First-principles data

[TASK] hexagonal ordered Si0.5Sn0.5 (space group P63mc, #186): 50th-percentile optical transition energy = 4.008 eV
[TASK] orthorhombic indium(II) sulfide (InS) (space group Pnnm, #58), under +1.12% shear between [010] and [100]: 50th-percentile optical transition energy = 5.577 eV
[MS-B86bl] AgSnTlS3 (space group Cmcm), +1.6% biaxial strain in the (001) plane: 50th-percentile optical transition energy = 3.405 eV, E_strain = 1.853 meV atom⁻¹, mean biaxial stress (tension positive) = 0.811 GPa
[PBEsol] orthorhombic HgAg2SiS4 (space group Pmn21, #31), -4.5% biaxial strain in (001), no Poisson relaxation: 50th-percentile optical transition energy = 4.957 eV, E_strain = 42.27 meV atom⁻¹, mean biaxial stress (tension positive) = -7.223 GPa
[sX-LDA] monoclinic SnCoTe (space group P21/c, #14), lattice fixed to that of RhSnTe: 50th-percentile optical transition energy = 1.460 eV
[PBEsol] orthorhombic ScB3N4 (space group Amm2, #38), Imm2 atomic arrangement: 50th-percentile optical transition energy = 4.400 eV
[AK13] tetragonal Cu2SrGeS4 (space group I-42m, #121), lattice fixed to that of CaCu2GeS4: 50th-percentile optical transition energy = 6.230 eV
[PBEsol] tetragonal PbCaTe2 (space group P4/mmm, #123): 50th-percentile optical transition energy = 2.203 eV
[TASK] rhombohedral Pb3MgS3Se (space group R3m, #160), (0001) plane strained biaxially by +3%: 50th-percentile optical transition energy = 4.438 eV
[HSE06] rock-salt calcia (space group Fm-3m, #225): 50th-percentile optical transition energy = 10.92 eV
[LAK] tetragonal cadmium orthogermanate (Cd2GeO4) (space group I4/mmm, #139): 50th-percentile optical transition energy = 8.879 eV
[rev-vdW-DF2] monoclinic silver tetrachloroaurate (AgAuCl4) (space group C2/m, #12), lattice fixed to that of AgAuBr4: 50th-percentile optical transition energy = 4.637 eV
[r2SCAN] trigonal Sn2CaS3 (space group P-3m1, #164), at a pressure of 3 GPa: 50th-percentile optical transition energy = 3.614 eV
[PBEsol] Na2CdBr4 (space group Cmmm), -2.25% uniaxial strain along [001]: 50th-percentile optical transition energy = 7.804 eV, E_strain = 1.672 meV atom⁻¹, applied uniaxial stress (σ > 0 for tension) = -0.746 GPa
[PBEsol] orthorhombic ordered Mg0.5Cd0.5Te (space group Amm2, #38), ε = +3% along [010], all other strain components zero: 50th-percentile optical transition energy = 4.397 eV, E_strain = 2.564 meV atom⁻¹, applied uniaxial stress (σ > 0 for tension) = 0.899 GPa
[r2SCAN] monoclinic Sn2Hg2S3Te (space group Cm, #8): 50th-percentile optical transition energy = 2.502 eV